Calculated properties

We ran LAK on a sheet of In5GaTe2Se4 and found that its ionization potential (IP) is 5.9 eV.